DFT results

- beta-Lu2Si2O7: r2SCAN meta-GGA energy above the ground-state hull 0.0 meV atom⁻¹, cohesive energy per atom 6.93 eV per atom, density ρ 6.24 g/cm3 [experimental value: density 6.23 g/cm³ (thortveitite type, monoclinic)]
- Ca4Nb2O9 (P2_1/c), Ca-site vacancy, 4e site at (0.41, 0.05, 0.16), most favorable growth conditions for the defect: r2SCAN with HSE06 band edges (remark: By its imaginary polar vibration the perfect crystal would distort at 0 K, and these numbers are for the undistorted form) energy of formation for net charge +4 with the electron chemical potential at the VBM -1.22 eV, energy of formation for net charge +3 with the electron chemical potential at the VBM -0.74 eV, energy of formation for net charge +2 with the electron chemical potential at the VBM 0.04 eV, energy of formation for net charge +1 with the electron chemical potential at the VBM 1.81 eV, energy of formation for net charge 0 with the electron chemical potential at the VBM 3.06 eV, energy of formation for net charge -1 with the electron chemical potential at the VBM 4.20 eV